Simulation summary

Formula, Symmetry, Method, Remark, Result
La2MnCo3Ge4, C222, DFT-PBEsol, doubtful, K0 113 GPa
HfAuAl, P-6m2, DFT-PBEsol, -, "elastic stiffness c13 98.97 GPa; elastic stiffness c33 184.7 GPa; elastic stiffness c44 76.19 GPa; intraband plasma frequency ωp (isotropic average) 4.538 eV; ab-plane unscreened plasma frequency 3.916 eV; ħω_p,c 5.577 eV"